Simulation summary

Cu (space group Fm-3m), In-Pt pair (In on Cu's site and Pt on Cu's site), 108-site supercell, 4.41 Å apart, on lattice sites 4.37 Å apart, sharing 2 host neighbours by r2SCAN meta-GGA → d_min(Pt-Cu) 2.56 Å, displacement of Pt from the ideal lattice site 0.02 Å